| Compound | System | Theory | Shortest B-Ru bond length between adsorbate and surface [Å] |
|---|---|---|---|
| BH3 adsorbate on the clean (0001) surface of ruthenium | intact molecule, surface coverage 0.99 nm^-2 | rev-vdW-DF2 | 2.15 |